DFT results

r2SCAN meta-GGA predicts that a Zn atom (bonded to 5 O; 3.93 Å from the defect) at interstitial H (charge -1; as a hydroxyl; nearest metals In at 2.3 Å, Ga at 2.5 Å, In at 2.5 Å, Ga at 2.8 Å and Zn at 3.0 Å) in a-InGaZnO4 (cooling rate 3 K/ps) (remark: such values missed their lab check; a learned potential made the glass; metals trap two of the electrons, and in HSE06 such forms are almost never as stable as charge +1) has a ⁶⁷Zn quadrupolar coupling constant C_Q of 23.7 MHz and an EFG asymmetry parameter η of 0.40.